According to r²SCAN, cubic Ni2 Si1 Ti1 (#225) has a bulk modulus B of 208 GPa.
According to r²SCAN, the (121) surface of ScFe4Si2 (Pnnm) has a vacuum work function of 4.24 eV.
According to r²SCAN, Pd3Se4 (R-3m) has a bulk modulus B of 27 GPa.
At the r²SCAN level, a (20-1)-oriented monoclinic Nb25 S48 surface (#8) shows a DFT-r2SCAN adsorption energy of atomic hydrogen of -0.75 eV.